* PtSi (space group Pnma), W_Pt: PBEsol (remark: the crystal distorts easily, so it may depend on the cell) relaxation volume in a 192-site supercell 0.1 Å³, shortest defect–Si distance 2.41 angstrom, off-center displacement of the W defect atom 0.09 angstrom, Bader charge of the W defect atom 0.20 e
* free-standing (011) slab of polar orthorhombic (Pca21) HfO2 with 8 cation layers, P along c, 2 F⁻ adsorbed on the P+ surface and 2 F substituting for O on the P− surface per 37 Å²: one-shot HSE06 on r2SCAN+rVV10 orbitals and geometries (remark: not checked against measurements; it may have no barrier to the lower form; only metastable; the k-mesh can miss a band edge) ionization energy at the positive polar face 6.97 eV, E_vac − E_VBM at the negative polar surface 6.61 eV, electron affinity (EA) on the face with positive polarisation charge 1.74 eV, E_vac − E_CBM at the negative polar face 1.38 eV, calculated energy gap (counting any surface states) 5.23 eV
* gaseous La(CF3)2, name: bis(trifluoromethyl)lanthanum: ωB97X-D3(BJ) (remark: the neutral has a lower form) Hirshfeld charge on La 0.67 e, Hirshfeld charge on each trifluoromethyl ligand -0.33 e, Hirshfeld spin population ρ_spin(La) 0.95, Hirshfeld spin population on each trifluoromethyl ligand 0.02
* O segregant at the N-terminated Cu(111)/TiN(111) coincidence interface, A = 0.66 nm² per solute, coincidence lattice of 4:3 surface meshes, azimuthal rotation 30°, TiN strained by -2.4% and -2.4%: r2SCAN (remark: not checked against measurements; an idealized interface, with no sites tried inside the TiN) E_seg,min (from a bulk Cu interstitial site, negative if bound) -0.40 eV
* amorphous In-Ga-Zn-O (In:Ga:Zn = 1:2:1), H atom (neighbours Zn at 1.68 Å (which has 3 O), In at 1.98 Å (5 O); nearest O at 2.44 and 2.72 Å) at interstitial H (charge -1; as H on metal; nearest metals Zn at 1.7 Å, In at 2.0 Å, In at 2.6 Å, Zn at 3.0 Å and Ga at 3.1 Å): r2SCAN (remark: such values missed their lab check, which had only other elements; a learned potential made the glass; usually not the lowest form at this charge) ²H quadrupole coupling constant C_Q 0.044 MHz, asymmetry parameter of the nuclear quadrupole interaction 0.61
* SiMe3Cl adsorbed on hydroxylated bixbyite In2O3(111), with 3.4 bridging OH per nm², 0.56 intact molecules per nm²: HSE06-D3//r2SCAN+rVV10 (remark: not checked against measurements; at best metastable, as a reacted form is lower in r2SCAN+rVV10) adsorption energy E_ads (negative = exothermic) -0.76 eV
* gas-phase dissociative electron attachment e⁻ + SbEt3 → SbEt2⁻ + C2H5: r2SCAN-D4//ωB97X-D3(BJ) (remark: not checked against measurements) thermodynamic energy threshold E_thr at 0 K 1.20 eV
* Si3N4(0001) (β phase, NH2: 6.0 nm⁻², NH: 6.0 nm⁻²), Si atom (in C4H13N2Si; bonded to H and 2 N, and to N of the surface) of the adsorbed product of the step N-H* + SiH(NMe2)3 → N-SiH(NMe2)2* + HNMe2, surface coverage 0.67 nm⁻²: PBEsol ΔSCF on r2SCAN+rVV10 geometries (remark: its lab check passed, but had no case like this; the product may have lower forms) Si 2p3/2 BE (vs. E_vac of the adsorbate-free surface, one-point calibration to experiment) 105.01 eV, binding energy offset of the silicon 2p3/2 photoemission peak from the substrate's own peak 0.46 eV
* otherwise H-covered Si(001)-2×1, reaction Cl* + H* → HCl(g) (recombinative desorption; both atoms leave one Si atom) with both atoms from the first of two neighbouring top atoms that aren't dimerised (SiH-Cl and SiH-H), 2.36 nm² cell: transition-state theory on RPBE//r2SCAN+rVV10 (remark: r2SCAN+rVV10 missed its lab check on barriers) decadic logarithm of the kinetic constant for passing over the barrier, k in s⁻¹, at 400 °C -3.0, decadic logarithm of the kinetic constant for passing over the barrier, k in s⁻¹, at 600 °C 0.9, decadic logarithm of the kinetic constant for passing over the barrier, k in s⁻¹, at 800 °C 3.3, decadic logarithm of the kinetic constant for passing over the barrier, k in s⁻¹, at 1000 °C 5.0
* ZrN (space group Fm-3m), freestanding 0.78-nm-diameter nanowire oriented along the [100] direction, 18 atoms per unit cell, composition Zr9N9: r2SCAN average relaxation-induced bond strain with respect to the ideal as-cut geometry -1.5 %, max. NW cross-sectional width (nucleus to nucleus) 6.4 angstrom
* F at an interstitial site in amorphous InGaZnO4 formed by cooling at 3 K/ps, site where it relaxes to a fluoride ion in charge state -1, F coordinated to two In atoms at 2.12 and 2.22 Å, EF at the CBM, relative to ½F2: r2SCAN (remark: a learned potential made the glass; not checked against measurements; one site in one model) E^f (q = -1) -2.99 eV
* interstitial O near the interfaces of the HfO2/SiO2 stack on Si(001), 0.8 Å into the Si from interface 1, the upper (001) face of Si against SiO2, bonded to 2 Si at charge 0: HISS (remark: one site in one model; shallow levels aren't counted) q for all EF within the Si band gap 0.00 e
* samarium-doped ZrO2 in the polar Pca2_1 phase, Sm on 6.25% of cation sites with compensating V_O on 1.56% of O sites, 0 GPa, one Zr30Sm2O63 quasirandom supercell, spatially uniform +P to −P switching, tetragonal pathway: PBEsol (remark: not checked against measurements) energy barrier for polarization reversal 34.1 meV per formula unit, energy of the switched state relative to the initial state, with the dopant sites unchanged 21.5 meV per formula unit, Psp (half the switching charge along c) 48.1 μC/cm²
* bare m-WO3(001) surface, ordered monolayer of the carboxylic acid C12H24O2 (R-COOH → RCOO* + H*, R = undecyl, H* on a surface anion): BEEF-vdW on rev-vdW-DF2 geometries (remark: this kind of calculation missed its lab check; at one density or more, protons moved, so the layer isn't quite the equation's product) grafting density σ with the lower energy per molecule (tested at 1.84 and 3.69) 3.69 molecules/nm²
* AlNi (space group Pm-3m), freestanding 1.71-nm-diameter nanowire oriented along the [100] direction, wire stoichiometry Al28Ni28, 56-atom 1D unit cell, axial current, 300 K, resolved by projection on spheres around the atoms: r2SCAN fraction of the ballistic conductance carried by undercoordinated atoms 54.0 %
* H segregated at the Σ3 (111)[1-10] symmetric tilt grain boundary in fcc Cu, solute concentration at the boundary of 1 atom/0.66 nm²: RPBE (remark: only its sign in r2SCAN was checked against measurements) change in ideal work of separation per segregant atom, Rice-Wang thermodynamic model, segregant at its most favourable site on either fracture surface (negative if embrittling) -0.65 eV
* bilayer-stepped 4H-SiC(000-1):H surface, reaction Cl(g) + H* → HCl(g) (abstraction by a radical) at a surface Si atom at a step's edge, 2.62 nm² supercell: ωB97M-V//r2SCAN+rVV10 (remark: not checked against measurements; a carrier lies partly on the slab's underside; the surface has already gained unpaired spins) adsorption energy before reaction (negative if bound) -0.86 eV
* aqueous-phase reaction of HF with SiH2(SiH3)-SiH3 (Si cluster model) that breaks the Si-Si bond, no further explicit waters, etchant at 1 mol/L, direct path with no adduct: r2SCAN-D4/SMD//B3LYP-D4 (remark: this method missed its lab check) reactant-complex free energy at 25 °C, referenced to the free reactants 18.8 kJ/mol, Gibbs energy of the transition state relative to the separated reactants (Si-F forms, Si-Si breaks and H transfer, 25 °C) 174.6 kJ/mol, relative Gibbs energy of the post-reaction complex (25 °C, separated reactants as zero) -72.1 kJ/mol
* gaseous HfCp(OMe)2⁺, singlet, cation of: (cyclopentadienyl)dimethoxohafnium: ωB97X-D3(BJ) shortest center-to-ligand Hf-C distance 2.454 angstrom, longest Hf(center)–C(ligand) distance 2.482 angstrom, Hf–O distance (center to ligand) 1.886 angstrom, Cp–Hf–O bond angle 123 °, θ(O–Hf–O) 113 °
* amorphous Al2O3, reaction Al-O + CH3OH → Al-OCH3 + H-O of one molecule with one Al-O bond, at one 1.73 Å bond picked for a low transition state, with the attacked Al bonded to 4 O, and the leaving O to 3 Al at angles of 127° and 134° to the bond: rev-vdW-DF2 on r2SCAN+rVV10 geometries (remark: not checked against measurements; a learned potential made the glass; other bonds change too; the search is unsure in glasses with a metal; includes a lasting rearrangement of the glass) energy of the unreacted molecule adjacent to the bond vs. the isolated molecule and guest-free glass 1.24 eV
* interstitial N2 molecule in 5:1:6 amorphous In-Ga-Zn oxide (ratio In:Ga:Zn), at a site beside a void where it rests at charge 0 as an N2 molecule, with N bonded to Zn at 2.42 Å, and N bonded to Zn at 2.31 Å, Fermi level at the conduction band minimum, against N2 gas: DD-PBE0 (remark: a learned potential made the glass; not checked against measurements; without dispersion; one site in one model) E^f (q = 0) 1.59 eV
* the gas-phase dissociative electron attachment e⁻ + GeHBr → GeBr + H⁻: CCSD(T)//ωB97X-D3(BJ) (remark: not checked against measurements) thermodynamic energy threshold E_thr at 0 K 2.05 eV
* gaseous SeH(SH), name: hydrido(sulfanyl)selenium: ωB97X-D3(BJ) harmonic normal-mode frequency no. 1 of 6 counted from the lowest 412 cm^-1, harmonic normal-mode frequency no. 2 of 6 counted from the lowest 440 cm^-1, harmonic normal-mode frequency no. 3 of 6 counted from the lowest 814 cm^-1, harmonic normal-mode frequency no. 4 of 6 counted from the lowest 879 cm^-1, harmonic normal-mode frequency no. 5 of 6 counted from the lowest 2456 cm^-1, harmonic normal-mode frequency no. 6 of 6 counted from the lowest 2737 cm^-1
* dissociative ionization of gaseous Re(OH)4 to Re(OH)3⁺ + OH + 2e⁻ by electron impact: r2SCAN-D4//ωB97X-D3(BJ) (remark: not checked against measurements; a ground state's spin is unsure) thermodynamic energy threshold E_thr at 0 K 10.84 eV
* amorphous In-Ga-Zn oxide (In:Ga:Zn = 1:3:6), 11 non-hydroxyl O atoms (those within 4 Å of the defect) at interstitial H (charge -1; as a hydroxyl; nearest metals Zn at 2.5 Å, Zn at 2.6 Å, Zn at 2.7 Å, Ga at 2.8 Å and Ga at 2.8 Å): r2SCAN (remark: not checked against measurements; a learned potential made the glass; metals trap two of the electrons, and in HSE06 such forms are almost never as stable as charge +1; without the cell's charged background, about 0.2 eV higher per unit of positive charge) average O 1s XPS binding-energy shift (initial-state approximation, referenced to the same atoms without the defect) 0.00 eV
* individual Kr atom on a suspended, defect-free hexagonal bilayer SiO2 membrane, at the vdW adsorption minimum: r2SCAN+rVV10 guest–midplane distance 4.65 angstrom, q_Bader(Kr) 0.01 e, minimum Kr(guest)–O(sheet) distance 3.62 angstrom, greatest distance by which a membrane atom is displaced 0.02 angstrom, total magnetic moment 0.00 Bohr magnetons
* amorphous In-Ga-Zn-O (In:Ga:Zn = 1:1:2), O atom (bonded to 1 In, 1 Ga and 2 Zn; to 1 In, 1 Ga and 1 Zn without the defect; 3.31 Å from the defect) at an O vacancy (charge 0; the missing O was bonded to 2 Ga and 1 Zn; nearest metals Ga at 1.6 Å, Ga at 1.6 Å, Zn at 2.4 Å, Zn at 3.2 Å and Zn at 3.6 Å): LAK on r2SCAN geometries (remark: such values missed their lab check; a learned potential made the glass) C_Q(¹⁷O) 3.34 MHz
* adsorbed SiH4 on an isolated S-deficient MoS2 monolayer, one out of every 16 upper-face S atoms being absent, 0.72 intact molecules per nm²: r2SCAN+rVV10 net charge of the adsorbed species by Bader partitioning 0.00 e, adsorption-induced vacuum level shift 0.00 eV
* SiH3SiHSiH3(ads) → SiH3SiH(ads) + SiH3(ads) on ZrSi2(021) (Si termination, axis order c < a < b): harmonic transition-state theory on RPBE//rev-vdW-DF2 (remark: a bond is so stretched that an adsorbate may be little more than its pieces; an earlier saddle may be higher) log10(k_rev/s⁻¹) at 300 °C, per site at unit coverages 4.1
* polar orthorhombic HfO2 containing Si on 6.25% of cation sites and uncompensated V_O on 3.12% of O sites, zero external stress, one special quasi-random Hf30Si2O62 cell, domain-wall-free switching with interchange of the spacer and polar layers: r2SCAN+rVV10 mean displacement of the anion sublattice relative to the cation sublattice 0.454 angstrom, mean effective charge of an anion over its switching displacement -1.96 e
* Ni2Si (space group Pnma), Si_Ni-V_Ni pair: PBEsol (remark: not checked against measurements) complex binding energy (isolated defects minus complex) for Ni vacancy and Si on Ni's site 0.28 eV
* TiN(100) (clean surface), reaction [CH3O]* + Ru(EtCp)2 → EtCp* + [CH3O]Ru(EtCp)* (Ru(EtCp)2 = bis(ethylcyclopentadienyl)ruthenium) at a full inhibitor layer of trimethoxy(phenyl)silane (bound by SiPh(OMe)3 → SiC8H11O2* + CH3O*; 1.1 per nm²), less one molecule per cell,, 1.78 nm² supercell, gas pressure 10 Pa: transition-state theory on r2SCAN+rVV10 (remark: not checked against measurements; an unconfirmed saddle; its electronic state is in doubt; the product can fall back, so it assumes a further step that takes 1 s; the separated products may be too high; with estimated vibrations) log10 of the site-normalized net reaction rate in s⁻¹ at 150 °C, with competing channels neglected -19.6, log10 of the site-normalized net reaction rate in s⁻¹ at 250 °C, with competing channels neglected -18.5, log10 of the site-normalized net reaction rate in s⁻¹ at 350 °C, with competing channels neglected -17.8